Computed values

tetragonal Cu15Zn8InGe8S32 (space group P-4) | r²SCANh | theoretical band gap with spin-orbit coupling: 0.94 eV | density: 4.37 g/cm³ | energy above competing phases: 41 meV/atom
Sr2LaCuNi2Te2O12 (space group P21) | r²SCAN+U | energy of formation: -1.97 eV/atom